Formula & Space group & System & Theory & Result \\
\hline
Ca5ZnO6 & C2, monoclinic & - & r2SCAN+rVV10 & energy gain on self-trapping of an excess electron 0.56 eV; separation between the self-trapped electron level and the bottom of the conduction band 2.10 eV \\
Sr2F5 & Ibam, orthorhombic & - & HSE06 & calculated band gap 0.00 eV \\
MoRhP & Pnma, orthorhombic & - & r2SCAN+rVV10 & ρ 9.46 g/cm³; energy relative to the most stable decomposition products 6 meV atom⁻¹; cohesive energy E_c 5.78 eV/atom; density of states at the Fermi level 0.33 per eV per atom \\
BiAsS3 & Pna21, orthorhombic & - & r²SCAN & net magnetic moment μ 0.00 μB/atom \\
AgSbTeO6 & Imma & - & HSE06 & calculated band gap 1.77 eV \\
SrCu2Sb2 & I4/mmm, tetragonal & - & r²SCAN & formation enthalpy -0.45 eV/atom \\
Ba3Nb4O12 & Im-3m & - & HSE06 & volume per atom 13.8 Å³ per atom \\
FeAlTiO5 & Cmc21 & - & r2SCAN+U & ρ 4.05 g/cm³; energy relative to the most stable decomposition products 37 meV atom⁻¹ \\
CeRuB2 & Pnma, orthorhombic & (101) surface plane & r²SCAN & surface energy 1.79 J m-2 \\
Ru5Si3 & Pbam & (201) surface & r²SCAN & work function φ 4.89 eV \\
Cu2HgSiS4 & Pmn21 & - & r2SCAN+rVV10 & net magnetic moment μ 0.00 μB/atom \\
In2TiO5 & Pnma, orthorhombic & - & HSE06 & calculated band gap 3.74 eV \\
LaNi2As2 & P4/nmm & (112) surface & the study of adsorption in HSE06 (starting from r2SCAN's structures) & ΔE_ads(COOH) at the HSE06 level -1.56 eV; HSE06 adsorption energy difference (COOH minus HCOO) 0.705 eV; ΔE_ads(HCOO) at the HSE06 level -2.27 eV \\
HfTa3C2 & P-3m1, trigonal & - & r²SCAN & ρ 14.37 g/cm³; energy relative to the most stable decomposition products 36 meV atom⁻¹; cohesive energy E_c 8.25 eV/atom; density of states at the Fermi level 0.37 per eV per atom \\
Ti4CN3 & R-3m & neutral N vacancy, N-rich & r²SCAN & formation energy 2.88 eV \\
MgHgZn2S4 & I-42m, tetragonal & - & r2SCAN, without spin-orbit coupling, over all directions & m_e* 0.22 m_e \\